Simulation summary

PBEsol gives a phosphorus atom occupying a sulfur lattice site (site 1 of 3) in Zn5MgS3Se3 (space group Pm) (1 in 6) a theoretical largest spacing between adjacent energy levels near the Fermi level of 1.306 eV and a theoretical energy gap between occupied and unoccupied states of 0.000 eV.